Computed values

r2SCAN gives a Si dangling bond (backed by two Si and one O) with added Br near the interface of HfO2/SiO2 on Si(001) (0.5 Å into the Si from interface 4, the lower (001) face of Si against SiO2) (remark: one site in one model; shallow levels aren't counted; a lower structure may be missing; its depth differs with its charge) a stable charge across the gap of Si of 0.00 e.
HSE06 predicts that an S-decorated regular Si-Si bond near the Si4O5N2/Si(001) interface (at a depth of 1.0 Å in the Si from interface 1) (remark: one site in one model; shallow levels aren't counted) has a stable charge across the gap of Si of 0.00 e.
HISS gives the B_Si substitution at a Si dangling-bond site with two N and one O neighbours, near the Si2N2O/Si(001) interface (3.4 Å into the a-Si2N2O from interface 2) (remark: one site in one model; shallow levels aren't counted) a stable charge across the gap of Si of 0.00 e.
TASK predicts that an O vacancy near the interface of Hf0.5Zr0.5O2/SiO2 on the Si(001) substrate (interface no. 4, lower (001) face of Si/amorphous SiO2, 2.2 Å from the interface into the SiO2, site coordinated by 2 Si) (remark: one site in one model; shallow levels aren't counted) has a stable charge across the gap of Si of 0.00 e.
HSE06 gives a Si dangling bond (backed by two O and one Si) with B in place of the Si near the interface of SiO2 on Si(001) (model 2) (0.9 Å into the a-SiO2 from interface 1) (remark: one site in one model; shallow levels aren't counted) a stable charge across the gap of Si of 0.00 e.
HSE06 gives a Si dangling bond (backed by two Si and one O) with added O near the interface of HfO2 on Si(001) (0.6 Å deep in Si, interface 2, bottom Si(001)/HfO2 interface) (remark: one site in one model; shallow levels aren't counted; a lower structure may be missing; the passivant also bonds to other atoms) a stable charge across the gap of Si of -1 e.
r2SCAN gives an N dangling bond (backed by three Si) with added F near the interface of Si3N4 on Si(111) (5.1 Å into the amorphous Si3N4 from interface 1) (remark: one site in one model; shallow levels aren't counted; a lower structure may be missing) a stable charge across the gap of Si of 0.00 e.